Relaxed structures from a DFT study of the reaction Co(CO)2* → Co(CO)* + CO* on Al/Co-terminated CoAl(110) precovered with 5.5 AlCl per nm²

They can include metastable forms and reference structures, such as a clean host or a free molecule. Learned potentials proposed many of the starting structures, and made any amorphous part.

A slab (Al37Cl5Co32), relaxed in rev-vdW-DF2 with the first 32 atoms held:
74
Lattice="9.8332 0 0 -3.2777 9.2708 0 0 0 25" pbc="T T F"
Al 0 0 6
Co 2.458 0 6
Al 4.917 0 6
Co 7.375 0 6
Co -0.819 2.318 6
Al 1.639 2.318 6
Co 4.097 2.318 6
Al 6.555 2.318 6
Al -1.639 4.635 6
Co 0.819 4.635 6
Al 3.278 4.635 6
Co 5.736 4.635 6
Co -2.458 6.953 6
Al 0 6.953 6
Co 2.458 6.953 6
Al 4.917 6.953 6
Co 0.819 1.159 8.007
Al 3.278 1.159 8.007
Co 5.736 1.159 8.007
Al 8.194 1.159 8.007
Al 0 3.477 8.007
Co 2.458 3.477 8.007
Al 4.917 3.477 8.007
Co 7.375 3.477 8.007
Co -0.819 5.794 8.007
Al 1.639 5.794 8.007
Co 4.097 5.794 8.007
Al 6.555 5.794 8.007
Al -1.639 8.112 8.007
Co 0.819 8.112 8.007
Al 3.278 8.112 8.007
Co 5.736 8.112 8.007
Co 2.471 0.008 9.999
Co 7.382 0.004 10.01
Al 9.814 0.009 10.011
Al 1.645 2.335 10.022
Co 4.109 2.306 10.015
Al 6.552 2.321 10.047
Co 9.011 2.317 10.023
Al -1.626 4.625 10.016
Al 3.278 4.616 10.009
Co 5.739 4.619 9.989
Co 0.805 4.654 10.024
Co -2.458 6.955 9.968
Al 0.018 6.952 10.029
Co 2.442 6.952 10.009
Al 4.911 6.955 9.997
Al 1.629 9.268 10.03
Al 6.544 5.803 11.926
Al -1.634 8.102 11.894
Co 0.794 1.136 11.979
Co 5.687 1.116 12.008
Co 2.489 3.492 11.956
Co 7.42 3.528 12.032
Co 4.113 5.791 11.952
Al 3.287 8.102 11.979
Al 3.218 1.189 12.122
Al 8.121 1.2 12.134
Al 0.051 3.443 12.113
Co -0.825 5.811 12.068
Al 1.703 5.769 12.122
Co 5.73 8.101 12.084
Al 4.95 3.482 12.2
Co 0.825 8.102 12.174
Al -3.04 9.234 13.845
Al 4.834 6.742 13.931
Al 5.131 0.086 14.025
Al 7.984 4.683 13.959
Al -0.19 7.037 14.004
Cl 6.202 5.482 15.38
Cl 3.539 7.774 15.446
Cl -1.713 8.391 15.48
Cl -0.237 5.344 15.629
Cl 4.564 1.008 15.866
